First-principles data

[rev-vdW-DF2] V2WFe (Fm-3m), Ti substituting for V, 1 in 16: density of electronic states g(E) within roughly 0.4 eV on either side of the Fermi level = 0.765 states/eV per atom